Simulation summary

Within DFT-r2SCAN, molybdenum substituted for silicon at the (112)[1-10] symmetrical tilt grain boundary in C11b-structured WSi<sub>2</sub> (solute on the Si site 2.8 Å away from the interface plane, boundary area of 0.82 nm² per solute atom) (remark: not checked against measurements) is found to have a segregation energy E<sub>seg</sub> (zero: solute substituting in bulk WSi<sub>2</sub>, negative: bound) of -1.44 eV.